Computed values

Calculations on the Zn–vacancy pair (V_{Si}–Zn_{Si}) in Si (charge -1, spin 1/2, about Cs symmetry, nucleus: Si with 4 Si at 2.36 to 2.38 Å, 4.01 Å from the atom with the most spin) with DD-PBE0 on HSE06 geometries yield a net spin within the atom's Voronoi cell of 0.015 electrons.